crystal; symmetry; case; functional; remark; result
transition state of the gas-phase oxidative addition NbCp(CO)3 + SiH2Cl2 → NbH(SiHCl2)Cp(CO)3; -; reaction step 2 of 2 on the singlet potential energy surface; ωB97X-D3(BJ); -; "absolute frequency of the imaginary mode 133 1/cm; C–H distance for the extra bond between the two reactants 1.87 Å; Mayer bond order of the extra carbon–hydrogen bond connecting the two reactant fragments 0.14; C–Si distance for the extra bond between the two reactants 2.65 Å; Mayer bond order of the extra carbon–silicon bond connecting the two reactant fragments 0.13; Hirshfeld group charge Q of the atoms originating from the first reactant 0.24 e"
(Mg, Si)-codoped w-Al0.67Sc0.33N with Mg on 2.08% and Si on 2.08% of cation sites; -; cell and ions relaxed to zero stress, single Al30Sc16SiMgN48 SQS cell; r²SCAN+rVV10; -; piezoelectrically stiffened longitudinal sound velocity along the c axis 8.82 km s⁻¹
shorted metal-ferroelectric-metal structure of Pca2_1 Hf0.5Zr0.5O2(001) with Mo(110) as top and bottom electrodes; -; 8 cation planes thick, ordered alloy, bcc Mo strained to fit the film, abrupt single-domain model, polarization relative to cubic fluorite, W replacing the metal in the top electrode's first plane; RPBE on r²SCAN+rVV10 geometries; "not checked against measurements; such voltages were far off in lab checks, mostly with the wrong sign"; internal bias voltage at zero displacement field (top minus bottom electron barrier height) 0.16 V
Pca2₁ Hf0.5Zr0.5O2 with 6.25% Na on cation sites, compensated by vacancies on 4.69% of O sites; -; cell and ions relaxed to zero stress, single Hf15Zr15Na2O61 SQS cell; DFT-HSE06; not checked against measurements; "lattice parameter a 5.233 Å; unit-cell parameter b 5.057 Å; cell length c 5.109 Å"
H2O2 on clean hexagonal La2O3(0001); -; molecular adsorption, coverage 0.83 nm⁻²; r²SCAN+rVV10; at best metastable, as a reacted form is lower in r2SCAN+rVV10; E_ad (negative values indicate attraction to the surface) -1.02 eV
MoSi2; I4/mmm; (001) cleavage with Ir replacing Mo atoms at the fracture plane, C11b structure, 2.44 Ir per nm² or 1 per 4 primitive cells of the plane, neutral cell, cut between atomic planes 1.33 Å apart, with Si outermost on both sides, with Ir in the crystal before cleaving; DFT-r2SCAN; -; "partial charge on iridium from Bader analysis -1.37 e; closest Ir-Si contact 2.63 Å; length increase ΔL perpendicular to the sheet -0.01 Å"
otherwise clean InP(110); -; reaction Cl* + H* → HCl(g) (recombinative desorption) at two top atoms that face each other across a trough (In-Cl and P-H), 1.47 nm² cell; RPBE//r²SCAN+rVV10; "r2SCAN+rVV10 missed its lab check on barriers; the saddle may be that of another motion"; "activation energy 0.88 eV; reverse activation barrier measured from the adsorbed final state 0.01 eV; overall energy barrier including desorption (largest rise from any state to a later one) 0.88 eV"
Pt(acac)2/HCHO thermal ALD process for Pt on Pt(111); -; doses: 10 Pa for 2 s then 100 Pa for 10 s, with 5 s purges, acac: acetylacetonate; a mean-field microkinetic model on r²SCAN+rVV10//rev-vdW-DF2 (worse than guessing on published processes); "this model missed its lab check; the model has no sink for the precursor's carbon, so any that stays limits growth; self-limited growth, with solid C favoured"; "net Pt gain per ALD cycle at a substrate temperature of 300 °C 1.6 atoms/nm²; net Pt gain per ALD cycle at a substrate temperature of 400 °C 1.5 atoms/nm²"
Ta; Im-3m; substitutional In on the Ta site at the 1/2⟨111⟩ 71° mixed dislocation, Burgers vector b = 1/2⟨111⟩, ξ = ⟨111⟩, glide on (110), linear defect density of 1 per 8.5 Å; RPBE on PBEsol geometries; the same calculation in r2SCAN missed its lab check; binding energy to the dislocation (positive = attractive) 0.15 eV
In2O3 (Ia-3) with I on 4.17% of the O sites (1.9×10²¹ cm⁻³); -; periodic array of neutral dopants, at the undoped r2SCAN lattice, no spin-orbit coupling; HSE06 on r²SCAN geometries; this method missed its lab check; "calculated band gap change of the undoped host at the same electron concentration in a jellium background -0.203 eV; absorption-edge upshift ΔE (undoped host + jellium, same electron concentration n) 1.597 eV; conductivity effective mass of the undoped host with an equal electron concentration in jellium 0.428 m0; unscreened ħω_p (undoped host, same electron count, jellium background) 2.48 eV"
pristine monoclinic HfO2(001); -; C atom (bonded to 2 F and C, and to O of the surface) of intact adsorbed hexafluorobutadiene, surface coverage 0.95 nm⁻²; r²SCAN on r²SCAN+rVV10 geometries; "the surface is metastable, as it has a lower form; at best metastable, as a reacted form is lower; a bond of the surface opens"; net Bader charge of the carbon atom in the ground state 1.72 e
missing O atom near the interface of SiO2 with 4H-SiC(1-100); -; 1.3 Å into the amorphous SiO2 from interface 1, at a site bonded to 2 Si, Fermi level at the VBM of 4H-SiC, against O2 molecules; HISS; "one site in one model; its rebonding leaves an atom further out short of a bond; not converged with the cell's size; not checked against measurements"; formation energy, charge state +2 5.15 eV